{"compound": "AgZn2GaSe4", "space_group": "Pc", "method": "a fit to the RPA's screening (on r2SCAN's bands)", "inverse range of the screening [Å⁻¹]": 1.21}
{"compound": "Zn3AlPS3", "space_group": "Amm2", "method": "a fit to the RPA's screening (on r2SCAN's bands)", "inverse range of the screening [Å⁻¹]": 1.26}
{"compound": "B2O3", "space_group": "Aea2", "method": "a fit to the RPA's screening (on r2SCAN's bands)", "inverse range of the screening [Å⁻¹]": 1.58}
{"compound": "rhombohedral NaPbZrVO6", "space_group": "R3m", "method": "a fit to the RPA's screening (on r2SCAN's bands)", "inverse range of the screening [Å⁻¹]": 1.36}
{"compound": "trigonal Li2MgSe2", "space_group": "P-3m1", "method": "a fit to the RPA's screening (on r2SCAN's bands)", "inverse range of the screening [Å⁻¹]": 1.19}
{"compound": "monoclinic NaVO3 (sodium vanadium trioxide)", "space_group": "Cc", "method": "a fit to the RPA's screening (on r2SCAN's bands)", "inverse range of the screening [Å⁻¹]": 1.36}
{"compound": "trigonal MgCd2GeTe2Se2", "space_group": "P3m1", "method": "a fit to the RPA's screening (on r2SCAN's bands)", "inverse range of the screening [Å⁻¹]": 1.16}
{"compound": "γ-selenious anhydride", "method": "a fit to the RPA's screening (on r2SCAN's bands)", "inverse range of the screening [Å⁻¹]": 1.34}
{"compound": "orthorhombic SrPbHf2O6", "space_group": "Pmn21", "method": "a fit to the RPA's screening (on r2SCAN's bands)", "inverse range of the screening [Å⁻¹]": 1.40}
{"compound": "monoclinic AlVO4 (aluminium orthovanadate)", "space_group": "P2/c", "method": "a fit to the RPA's screening (on r2SCAN's bands)", "inverse range of the screening [Å⁻¹]": 1.46}
{"compound": "triclinic HgZn3BeSe5", "space_group": "P1", "method": "a fit to the RPA's screening (on r2SCAN's bands)", "inverse range of the screening [Å⁻¹]": 1.22}
{"compound": "SiC", "space_group": "Pmn21", "method": "a fit to the RPA's screening (on r2SCAN's bands)", "inverse range of the screening [Å⁻¹]": 1.42}